DFT results

| compound | case | functional | remark | result |
|---|---|---|---|---|
| anatase TiO₂ supercell of 32 formula units with 2 Ti replaced by Al and 1 O vacancy | lowest arrangement found, stress-free, space group C2/m, the ideal anatase cell's axes a ≤ b | r2SCAN+rVV10 | not checked against measurements | cell parameter a 3.750 angstrom; unit-cell edge length b 3.796 angstrom; cell parameter along the c axis 9.555 angstrom; volume per formula unit 34.01 Å³; largest cell-angle deviation Δθ_max from 90° 0.3 ° |
| zb-AlN:Zn,Ge with Zn on 4.17% and Ge on 4.17% of cation sites | stress-free, one quasi-random Al44Zn2Ge2N48 cell | PBEsol | not checked against measurements | unit-cell parameter a 4.387 angstrom |